Mn2IrCo2NiGa2 (P-4m2, no. 115), substitutional copper impurity at the cobalt site (CuCo) (site 1 of 2), sublattice concentration 1/8
functional: MACE-MPA-0 (machine-learned potential)
substitution energy: 0.45 eV

RuPS (P2_1/c, no. 14), (100) facet, film thickness 10.7 Å
functional: SevenNet-l3i5 (machine-learned potential)
surface energy: 0.78 J/m²

Ti3Pt2NiGe3 (Imm2, no. 44), (100) facet, film thickness 8.2 Å
functional: HSE06
theoretical smallest direct gap: 0.276 eV

Ta2W (I4/mmm, no. 139), (001) facet, film thickness 19.5 Å
functional: EAM (force field)
surface energy: 2.45 J/m²

CaAl2Si2 (P63/mmc), Pb substituting for Si, 1 in 12
functional: r²SCAN
lattice constant a: 4.173 Å
lattice constant c: 14.34 Å
mean distance from the doped site to its 4 nearest neighbours: 2.760 Å
change in volume per atom: 2.240 %

La2HfO5 (C2/c), neutral O vacancy (site 3 of 3), 48-atom cell
functional: HSE06
theoretical widest gap near the Fermi level: 3.420 eV
theoretical gap between filled and empty levels: 1.456 eV

HfTiInAl (P4mm), neutral Al vacancy, 32-atom cell, from the pure elements
functional: HSE06
remark: doubtful: it includes the strain energy of another functional's geometry
defect formation energy: 3.36 eV

Ag3Zn3In (P6_3/m, no. 176), (0001) facet, film thickness 11.6 Å
functional: r²SCAN
work function: 4.51 eV

CsAgF3 (Cmmm, no. 65), neutral fluorine vacancy (VF) (site 1 of 2), 30 atoms per supercell, pure elements as reference
functional: r²SCAN
defect formation energy: 2.18 eV

Fe4Co2Pt5Ni5 (Amm2, no. 38), neutral antisite nickel on the cobalt sublattice (NiCo) (next to 4 Fe and 8 Ni), cell size N_atoms = 32
functional: PBEsol
density of states within about 0.4 eV of the Fermi level: 0.904 states/eV per atom
spin polarisation near the Fermi level: -50.58 %
net spin moment of the cell: 39.54 μB
largest spin moment on one atom: 3.022 μB

CoNiGe (P-62m, no. 189), (10-10) facet, film thickness 11.4 Å
functional: r²SCAN
net moment: 0.47 μB per atom

NaBa2O6I (Fm-3m), (110) surface, 5.9 Å film
functional: HSE06
electron affinity: 2.48 eV